Simulation summary

Within GFN1-xTB (tight binding), AlGaAs2 (Pmn21) is found to have a ΔE relative to the Cm configuration of 2.234 meV atom⁻¹.

Pt3Se2Te4 (C2/m) (C2/m atomic arrangement with 50% mixed pairs) was studied in optB88-vdW (remark: doubtful: it includes the strain energy of another functional's geometry), where its ΔE relative to the Cm configuration equals 0.359 meV atom⁻¹.